DFT results

HSE06 on r²SCAN geometries run on amorphous-phase InGaZnO4, O atom (bonded to 3 In and 1 Ga; 3.21 Å from the defect) at interstitial H (charge -1; as H on metal; nearest metals Zn at 1.7 Å, In at 1.9 Å, Zn at 2.6 Å, Zn at 3.4 Å and Ga at 3.4 Å) (remark: such values missed their lab check; a learned potential made the glass; usually not the lowest form at this charge) finished: nuclear quadrupole coupling constant C_Q of ¹⁷O = -1.47 MHz
PBE0-D3(BJ) on r²SCAN+rVV10 geometries run on amorphous Si4O5N2, one NO molecule, at one cell's lowest site, centred 2.89 Å from the nearest atom of the undisturbed glass, closest contact N to O 2.88 Å (remark: not checked against measurements; a learned potential made the glass; the search can miss sites where the gas takes an electron or reacts) finished: solution energy (relative to the free gas, negative if bound) = -0.30 eV
HSE06 ΔSCF on r²SCAN+rVV10 geometries run on silylated SiO2 (α-cristobalite, (101) face) with 2.4 –OSi(CH₃)₃ and 2.4 residual OH per nm², surface O atom (bonded to H and Si, and to B of the adsorbate; 3.2 Å below the adsorbate-free surface's top heavy atom) beside intact adsorbed BF3, adsorbed at a surface density of 0.61 × 10¹⁴ per cm² (remark: its lab check passed, but had no case like this; one of several forms of this termination) finished: O 1s core ionization energy (relative to the vacuum level of the surface with no adsorbate, calibrated using one experimental peak) = 539.63 eV, O 1s binding energy shift relative to the substrate peak = 2.40 eV
r²SCAN+rVV10 run on bare Mo(110), inhibitor layer of pyrrole (bound by pyrrole → C4H4N* + ½ H2), 1.54 nm² cell (remark: this method missed its lab check on layers' densities and losses) finished: differential reaction energy per molecule between coverages of 0 and 0.7 nm⁻² = -2.15 eV, differential reaction energy per molecule between coverages of 0.7 and 1.3 nm⁻² = -2.20 eV, differential reaction energy per molecule between coverages of 1.3 and 2 nm⁻² = -2.19 eV, differential reaction energy per molecule between coverages of 2 and 2.6 nm⁻² = -2.08 eV, differential reaction energy per molecule between coverages of 2.6 and 3.3 nm⁻² = -1.48 eV, differential reaction energy per molecule between coverages of 3.3 and 3.9 nm⁻² = -0.56 eV
rev-vdW-DF2//r²SCAN+rVV10 run on β-Si3N4(0001) surface terminated with 6.0 OH nm⁻² and 6.0 NH nm⁻², reaction N-H* + MoOF4 → N-MoOF3* + HF, 1.50 nm² of surface per supercell (remark: r2SCAN+rVV10 missed its lab check on barriers; a lower path may exist; the slab has a lower form) finished: TS energy relative to separated reactants = 1.39 eV
r²SCAN+rVV10 run on (10-14) CoCl2 surface, top Co atom (originally bonded to 5 Cl) carrying 1 hfac (the surface has 1 Cl fewer), periodic surface cell, 1.49 nm² in area finished: Co Bader charge = 1.31 e, total Bader charge on the ligands = -0.75 e, displacement of the Co atom away from the surface = 0.39 Å, shortest Co-surface bond distance, d_min = 2.41 Å, no. of Co-surface bonds left = 4
r²SCAN + SOC run on SrMg (Pm-3m, #221), DFT-r2SCAN optimised crystal structure finished: ρ₀λ figure of merit in the constant-mean-free-path approximation = 14.3 ×10⁻¹⁶ Ω m²
r²SCAN ΔSCF on r²SCAN+rVV10 geometries run on bare RuAl(110), C atom (bonded to 2 H and 2 C; C-C 1.48 to 1.52 Å) of intact adsorbed Ru(EtCp)2, coverage 1.00 per nm² (remark: its lab check passed, but had no case like this; partly dissociated, with a bond stretched by over 18%; at best metastable, as a reacted form is lower) finished: C 1s binding energy (referenced to the Fermi level, calibrated to one measured line) = 285.15 eV
optB88-vdW//PBE0-D3(BJ) run on gas-phase reaction Zr(N(CH3)2)4 → ZrH(N(CH3)2)3 + CH3NCH2 (remark: not checked against measurements) finished: ΔHr(T = 298 K) = 182.8 kJ mol⁻¹
transition-state theory on optB88-vdW//r²SCAN+rVV10 run on bare Ru(0001) surface, reaction [C4H9S]* + AlMe2(OiPr) → Me* + [C4H9S]AlMe(OiPr)* (AlMe2(OiPr) = isopropoxodimethylaluminium) at a full inhibitor layer of butanethiol (bound by BuSH → C4H9S* + ½ H2; 5.7 per nm²), less one molecule per cell,, 1.57 nm² supercell, gas pressure 10 Pa (remark: not checked against measurements; from a constrained structure, not a true saddle; the product can fall back, so it assumes a further step that takes 1 s; the separated products may be too high; the top may be a constrained point on the way into the layer; with estimated vibrations) finished: lg(r_net / s⁻¹) per site, competing pathways excluded, T = 150 °C = -2.6, lg(r_net / s⁻¹) per site, competing pathways excluded, T = 250 °C = -5.1, lg(r_net / s⁻¹) per site, competing pathways excluded, T = 350 °C = -6.8
PBEsol + Boltzmann transport with a constant mean free path run on PtTe (R-3m, #166), DFT-r2SCAN optimised crystal structure (remark: not checked against measurements; without dispersion, so weakly bound layers or chains may lie too far apart) finished: orbital magnetoresistance with the field perpendicular to the current (three-axis average, field × mean free path = 100 T nm) = 0.82 %, orbital magnetoresistance with the field perpendicular to the current (three-axis average, field × mean free path = 1000 T nm) = 25 %, longitudinal orbital MR (three-axis average, field × mean free path = 100 T nm) = 0.60 %, longitudinal orbital MR (three-axis average, field × mean free path = 1000 T nm) = 22 %
HSE06 run on Si vacancy near the interface of coherently strained Si0.75Ge0.25 on a Si(001) substrate, depth 3.4 Å in Si (interface 1), site coordinated by 4 Si (remark: one site in one model) finished: spin-only total magnetic moment of the supercell, charge state -2 = 0.00 μ_B, shortest Si–Si internuclear distance across the vacancy with defect charge q = -2 = 2.63 Å
PBE0-D3(BJ)//ωB97X-D3(BJ) run on gas-phase abstraction Mo(N(CH3)2)4 + OH → Mo(CH3NCH2)(N(CH3)2)3 + H2O (remark: the same calculation in ωB97M-V missed its lab check on transition metals' reaction enthalpies) finished: ΔHr(T = 298 K) = -196.8 kJ mol⁻¹
HSE06+rVV10 on r²SCAN+rVV10 geometries run on one Au atom on free-standing pristine monolayer 1T-SnS2 (remark: the same calculation in r2SCAN+rVV10 missed its lab check) finished: maximum binding energy over all sites, relative to the free atom (positive = bound) = 1.67 eV, ETS − E_free atom for penetration through the sheet = 0.69 eV
r²SCAN run on In-Ga-O in the amorphous phase (In:Ga at. ratio 1:1), Ga atom (bonded to 4 O and 1 H; to 5 O without the defect; 1.89 Å from the defect) at an O vacancy holding one H (charge -1; as H on metal; the missing O was bonded to 1 In and 2 Ga; nearest metals Ga at 1.9 Å, Ga at 2.0 Å, In at 2.2 Å, In at 3.1 Å and Ga at 3.2 Å) (remark: such values missed their lab check; a learned potential made the glass; it may ionize in a larger cell; metals trap two of the electrons, and in HSE06 such forms are almost never as stable as charge +1) finished: ⁷¹Ga quadrupolar coupling constant C_Q = -19.1 MHz, EFG asymmetry parameter η = 0.82
r²SCAN with HSE06 band edges run on beta-Ga2O3 (C2/m), K on Ga's site, on the 4i site with 6 O neighbours at a mean 2.00 Å (remark: a further charge may be stable) finished: maximum stable charge state, q_max = 0.00 e